{"compound": "ZrO2", "space_group": "P42/nmc", "system": "at 6 GPa", "experiment": "ZrO2 (tetragonal, P42/nmc) at ambient pressure: static permittivity = 26 (ceramic, 298 K, at 100 kHz)", "method": "GGA-PBEsol", "static relative permittivity": 36.9}
{"compound": "Zn3SeTe2", "space_group": "I-4m2, tetragonal", "method": "GGA-PBEsol", "remark": "doubtful", "static relative permittivity": 11.7}
{"compound": "ZrSiO4", "space_group": "F-43m, cubic", "experiment": "ZrSiO4 (phase not stated): static permittivity = 12.6 (at 1 MHz)", "method": "GGA-PBE", "static relative permittivity": 4.2}
{"compound": "ordered Mg0.5Zn0.5O", "space_group": "P-4m2, tetragonal", "system": "+0.75% biaxial strain in the (001) plane", "method": "GGA-PBE", "static relative permittivity": 7.8}